Calculated properties

Q: What does r2SCAN meta-GGA give for BaCu2As2 (space group P4/nmm) (+1.2% shear strain between [001] and [100]) (remark: without LO-TO splitting)?
A: The highest optical phonon frequency at Γ is 188 1/cm.

Q: What does HSE06 hybrid DFT give for Ga2Cu2MgSr (space group P-3m1)?
A: The wavenumber of the lowest-lying optical phonon at the Brillouin zone centre (negative if imaginary) is 84.62 1/cm.

Task: estimate the DFT (PBEsol) result for Zn2LiNa3Ge2Se8 (space group P1).
Answer: volume per atom 26.0 Å3/atom

Q: What does SevenNet-l3i5 (machine-learned potential) give for In3RuFe2 (space group P4/mmm)?
A: The volume per atom is 16.6 Å3/atom.